Simulation summary

H diffusing along the (11-21)[1-100] STGB of hcp Ru was studied in RPBE (remark: the same calculation in r2SCAN missed its lab check), where its ΔE_seg (reference: most stable solute site in bulk Ru, negative = segregation favored) equals 0.01 eV.
Within GGA-PBEsol, Sb diffusion along the coincidence interface of Ru(0001) with Ti-terminated TiN(111) (matched at 16:13 surface cells, rotated by 13.9°, TiN strained by 0.3% and 0.3%) (remark: the same calculation in r2SCAN missed its lab check; an idealized interface) is found to have a ΔE_seg (reference: most stable solute site in bulk Ru, negative = segregation favored) of -0.96 eV.